Calculations on tetragonal potassium chloropalladite (K2PdCl4) (space group P4/mmm) (300 K) with r2SCAN+rVV10 yield a median MFP of heat-carrying phonons of 9.4 nm, a median group speed of heat-conducting phonon modes of 1.7 km s⁻¹ and a median lifetime of the phonons responsible for heat conduction of 5.5 ps.

With r2SCAN+rVV10, we obtain for tetragonal Au2S2Sr (space group I41/amd) (300 K) a median MFP of heat-carrying phonons of 11 nm, a median group speed of heat-conducting phonon modes of 1.1 km s⁻¹ and a median lifetime of the phonons responsible for heat conduction of 12 ps.

Calculations on RhPSe (space group P213) (at 300 K) with DFT-r2SCAN yield a median MFP of heat-carrying phonons of 150 nm, a median group speed of heat-conducting phonon modes of 3.4 km s⁻¹ and a median lifetime of the phonons responsible for heat conduction of 38 ps.

Calculations on monoclinic Au2STe (space group Cm) (600 K) with r2SCAN+rVV10 yield a median MFP of heat-carrying phonons of 12 nm, a median group speed of heat-conducting phonon modes of 1.3 km s⁻¹ and a median lifetime of the phonons responsible for heat conduction of 9.4 ps.